Task: estimate the rVV10 result for TiSTe [P-3m1].
Answer: density of states within about 0.2 eV of the Fermi energy 0.543 states/eV per atom

Task: estimate the DFT (PBEsol) result for LaVO4 [Pban].
Answer: Debye temperature from elastic constants 446.9 K